According to r2SCAN, the (010) facet of monoclinic Hf2Se3 (C2/c, no. 15) (t_film = 5.6 Å) has a surface energy of 0.7 J/m2.
According to r2SCAN, trigonal Co3Si2 (P-3m1, no. 164) has a density of states within about 0.4 eV of the Fermi level of 0.389 states/eV per atom.
According to PET-OMat-S (machine-learned potential), orthorhombic In2BiTe (Cmcm, no. 63) has a volume of 34 Å³/atom.
At the LDA level, TiAlN2 (R-3m) shows a density of states within about 0.2 eV of the Fermi level of 0.335 states/eV per atom and a mean Fermi velocity of 4.914 10⁵ m/s.
According to r2SCAN+rVV10, the neutral Se vacancy (Vac_Se) (next to 1 Cr, 2 Ti and 1 V) in triclinic CrTiVSe4 (P1, no. 1) (35-atom supercell, referenced to the pure elements) (remark: doubtful: it includes the strain energy of another functional's geometry) has a formation energy of 3.6 eV.
According to LDA, the neutral Sr vacancy (V_Sr) in a sheet of Sr2CaI6 (45-atom supercell, referenced to the pure elements) (remark: doubtful: it includes the strain energy of another functional's geometry) has a formation energy of 7.5 eV.
According to r2SCAN, Zr2Rh2SbAs (P-4m2) has an elastic Debye temperature of 350.4 K.
At the r2SCAN level, a neutral Al-on-Ir antisite defect (Al_Ir) in tetragonal IrCu2Al3 (P4/mmm, no. 123) (24-atom supercell, referenced to the pure elements) shows a formation energy of 2.5 eV.
At the r2SCAN level, the (010) facet of monoclinic Zn3Se2Te (Cc, no. 9) (t_film = 6.1 Å) shows an electron affinity of 3.5 eV.
According to r2SCAN+D3(BJ)-ATM, Zn6S5Se (C222) has a volume of 20 Å³/atom.
At the r2SCAN level, Be substituting for Cd in CdSiP2 (I-42d) (1 in 8) shows a calculated widest gap near the Fermi level of 1.495 eV and a calculated gap between filled and empty levels of 1.495 eV. In the lab, undoped CdSiP2 (chalcopyrite, I-42d) shows a band gap of 2.21 eV.
At the HSE06 level, a neutral Ba vacancy (site 4 of 4) in Ba4Au3Al (Pmm2) (32-atom cell, from the pure elements) (remark: doubtful: it includes the strain energy of another functional's geometry) shows a formation energy of 1.5 eV.